Crystal, System, Theory, Remark, Result
Al-O bond-breaking step in the wet etch of Al(OH)2(H2O)-OSi(OH)3 (cluster model of Al silicate) by aqueous H2O2 (O-O bond retained), "+3 explicit H₂O, c(etchant) = 1 mol/L, metal first coordinates the entering group, alternative to the most favorable path found", DLPNO-CCSD(T)/CBS//B3LYP-D4 plus ωB97M-V/SMD solvation, "this method missed its lab check; the metal has fewer neighbors than in many solids, so may react far more easily than its film; the metal may hold too few waters; ωB97M-V's barriers on metals are below measured ones; forms with a further bridge, which can be much lower, were left out", "free energy of activation ΔG_act (25 °C, max. rise from reactants or any prior minimum) 62.9 kJ mol⁻¹"
reaction of Si(OH)3-OH with HF in water that breaks the Si-O bond, "1 further explicit water, etchant at 1 mol/L, associative path", PBE0-D3(BJ)/SMD//B3LYP-D4, this method missed its lab check, "free energy of activation ΔG_act (25 °C, max. rise from reactants or any prior minimum) 81.1 kJ mol⁻¹; base-10 logarithm of the per-bond Eyring rate in s⁻¹ at 25 °C and an etchant concentration of 1 mol L⁻¹ -1.4"